Calculated properties

| Compound | Case | Method | Remark | Enthalpy at 298 K relative to the separated reactants [kJ/mol] |
|---|---|---|---|---|
| reactant complex of the gas-phase abstraction Ni(tmeda)Cl2 + H → Ni(CH3N(CH2)CH2CH2N(CH3)CH3)Cl2 + H2 | doublet; tmeda: tetramethylethylenediamine | PBE0-D3(BJ)//ωB97X-D3(BJ) | not checked against measurements | -98.1 |
| the reactant complex of the gas-phase protolysis MoO2Cl2 + (CH3)2NNH2 → MoO2(CH3N(CH3)NH)Cl + HCl | singlet | PBE0-D3(BJ)//ωB97X-D3(BJ) | not checked against measurements | -84.9 |
| the reactant complex of the gas-phase abstraction Pt(CH3)2(cod) + H → Pt(CH2)(CH3)(cod) + H2 | doublet; cod: 1,5-cyclooctadiene | PW6B95-D3(BJ)//ωB97X-D3(BJ) | not checked against measurements | -87.2 |
| intermediate of the gas-phase ligand exchange TaF5 + Al(N(CH3)2)3 → Ta(N(CH3)2)F4 + Al(N(CH3)2)2F | singlet, with both the reactant and the product bonds | PW6B95-D3(BJ)//ωB97X-D3(BJ) | not checked against measurements | -186.1 |
| the product complex of the gas-phase abstraction Ni(acac)2 + OH → Ni(CH3C(O)CHC(CH2)O)(acac) + H2O | quartet; acac: acetylacetonate | ωB97M-V//ωB97X-D3(BJ) | not checked against measurements; a ground state's spin is unsure | -144.2 |
| product complex (PC) for the silylation HfCl4(g) + SiH2Cl2(g) → Hf(SiHCl2)Cl3(g) + HCl(g) | spin multiplicity 1 | ωB97M-V//ωB97X-D3(BJ) | not checked against measurements | 160.3 |
| product complex of the vapor-phase ligand redistribution InCl3 + AlH(CH3)2 → InHCl2 + Al(CH3)2Cl | spin multiplicity 1 | ωB97M-V//ωB97X-D3(BJ) | not checked against measurements | -212.7 |
| the reactant complex of the gas-phase reaction WCl5 + Si(OOH)(OSiH3)3 → W(OOSi(OSiH3)3)Cl4 + HCl | doublet; second reactant: a molecular model of a hydroperoxide; surface modeled: silica | PW6B95-D3(BJ)//ωB97X-D3(BJ) | not checked against measurements; strong spin-orbit coupling is left out | -88.9 |
| pre-reactive complex in the gas-phase reaction of MoO2Br2 with Si(OCH3)(OSiH3)3 to give MoO2(CH3O)Br and SiBr(OSiH3)3 | singlet; second reactant: a molecular model of a methoxy group; surface modeled: silica | PW6B95-D3(BJ)//ωB97X-D3(BJ) | not checked against measurements | -58.6 |
| product complex of the gas-phase ligand exchange Cu(acac)2 + AlCl3 → Cu(acac)Cl + Al(acac)Cl2 | doublet; acac: acetylacetonate | ωB97M-V//ωB97X-D3(BJ) | not checked against measurements | -181.2 |
| reactant-side complex (gas-phase insertion, Ta(CH3)3Cl2 + SiH2 → Ta(SiH2Cl)(CH3)3Cl) | spin multiplicity 1 | PW6B95-D3(BJ)//ωB97X-D3(BJ) | not checked against measurements | -81.8 |
| product complex of the vapor-phase ligand redistribution AlH(CH3)2 + AlI3 → AlH(CH3)I + Al(CH3)I2 | spin multiplicity 1 | r²SCAN-D4//ωB97X-D3(BJ) | not checked against measurements | -149.7 |
| the reactant complex of the gas-phase oxidative addition RhCl(PF3) + SiH2Cl2 → Rh(SiH2Cl)Cl2(PF3) | triplet | PW6B95-D3(BJ)//ωB97X-D3(BJ) | not checked against measurements | -64.0 |
| the product complex of the gas-phase ligand exchange TiCpCl3 + Al(CH3)3 → Ti(CH3)CpCl2 + Al(CH3)2Cl | singlet | PBE0-D3(BJ)//ωB97X-D3(BJ) | not checked against measurements | -71.0 |
| intermediate of the gas-phase reaction HN(CH3)2 + SiCl(OSiH3)3 → HCl + Si(OSiH3)3(N(CH3)2) | singlet, whose only reacting bonds are the old H-N and the new Si-N; second reactant: a molecular model of a chloride; surface modeled: silica | r²SCAN-D4//ωB97X-D3(BJ) | not checked against measurements | -20.1 |
| ligand-transfer intermediate in the gas-phase reaction TaI5 + AlCl3 → TaClI4 + AlCl2I | singlet, with both the reactant and the product bonds | ωB97M-V//ωB97X-D3(BJ) | not checked against measurements | -91.9 |
| pre-reaction complex of the gas-phase protolysis ScBr3 + HI → ScBr2I + HBr | spin multiplicity 1 | PW6B95-D3(BJ)//ωB97X-D3(BJ) | not checked against measurements | -57.9 |
| intermediate of the gas-phase reaction Hf(CH3O)3Cp + HOSiH2OSiH2OH → Hf(OSiH2OSiH2OH)(CH3O)2Cp + CH3OH | singlet, whose only reacting bonds are the old Hf-O and the old H-O and the new Hf-O and the new H-O, off the path; path: direct proton transfer from the second OH; second reactant: a molecular model of a pair of neighbouring silanols; surface modeled: silica | PBE0-D3(BJ)//ωB97X-D3(BJ) | not checked against measurements | -88.0 |
| entrance-channel complex of the gas-phase TiBr4 + H → TiBr3 + HBr abstraction | multiplicity = 2 | PW6B95-D3(BJ)//ωB97X-D3(BJ) | not checked against measurements | -1.4 |
| the reactant complex of the gas-phase oxidative addition CuCp + Si2H6 → Cu(SiH3)2Cp | singlet | r²SCAN-D4//ωB97X-D3(BJ) | not checked against measurements | -156.0 |
| product complex of the gas-phase reaction Hf(N(CH3)2)3Cp + SiH(NH2)3 → HfH(N(CH3)2)2Cp + Si(NH2)3(N(CH3)2) | singlet; second reactant: a molecular model of a hydride on nitride; surface modeled: silicon nitride | ωB97M-V//ωB97X-D3(BJ) | not checked against measurements | -30.9 |
| product complex of the gas-phase reaction Hf(N(CH3)2)3Cp + SiH3OH → Hf(N(CH3)2)2(OSiH3)Cp + HN(CH3)2 | singlet; second reactant: a molecular model of a lone silanol, in its smallest model; surface modeled: silica | r²SCAN-D4//ωB97X-D3(BJ) | not checked against measurements | -133.9 |
| reactant complex of the gas-phase abstraction Pt(MeCp)(CH3)3 + CH3 → Pt(cyclo[C(CH2)CHCHCHCH])(CH3)3 + CH4 | multiplicity = 2 | PBE0-D3(BJ)//ωB97X-D3(BJ) | not checked against measurements | -4.4 |
| encounter complex for gas-phase conversion of WOF4 and AlH(CH3)2 into WH(O)F3 and Al(CH3)2F by ligand exchange | spin multiplicity 1 | PW6B95-D3(BJ)//ωB97X-D3(BJ) | not checked against measurements | -103.5 |
| reactant-side complex (gas-phase insertion, MoO2Cl2 + SiCl2 → MoO2(SiCl3)Cl) | spin multiplicity 1 | PBE0-D3(BJ)//ωB97X-D3(BJ) | not checked against measurements | -49.2 |
| intermediate of the gas-phase ligand exchange Ir(acac)(cod) + AlH3 → IrH(cod) + AlH2(acac) | singlet, with both the old and the new bonds; acac: acetylacetonate, cod: 1,5-cyclooctadiene | PW6B95-D3(BJ)//ωB97X-D3(BJ) | not checked against measurements | -167.7 |
| an intermediate of the gas-phase ligand exchange Ga(CH3)3 + Al(C2H5)3 → Ga(C2H5)(CH3)2 + Al(C2H5)2(CH3) | singlet, with both the old and the new bonds | ωB97M-V//ωB97X-D3(BJ) | not checked against measurements | -64.7 |
| intermediate of the gas-phase oxidative addition Ru(PhEt) + H2 → RuH2(PhEt) | triplet, with both the old and the new bonds; PhEt: ethylbenzene | PW6B95-D3(BJ)//ωB97X-D3(BJ) (ωB97X-V for some structures) | not checked against measurements | -71.7 |
| pre-reaction complex for the gas-phase abstraction reaction NbF5 + SiCl3 → NbF4 + SiCl3F | multiplicity = 2 | PBE0-D3(BJ)//ωB97X-D3(BJ) | not checked against measurements | -14.6 |
| the reactant complex of the gas-phase ligand exchange MoF6 + AlH3 → MoHF5 + AlH2F | singlet | PW6B95-D3(BJ)//ωB97X-D3(BJ) | not checked against measurements | -24.8 |
| pre-reactive complex in the gas-phase reaction of CH3CH2OH with Si(O)(OSiH3)3 to give CH3CHOH and Si(OH)(OSiH3)3 | doublet; second reactant: a molecular model of a non-bridging oxygen, which is an Si-O radical; surface modeled: silica | PBE0-D3(BJ)//ωB97X-D3(BJ) | not checked against measurements | -36.3 |
| an intermediate of the gas-phase ligand exchange Ni(tmeda)Cl2 + AlH3 → NiH(tmeda)Cl + AlH2Cl | triplet, with both the old and the new bonds; tmeda: tetramethylethylenediamine | r²SCAN-D4//ωB97X-D3(BJ) | not checked against measurements | -147.9 |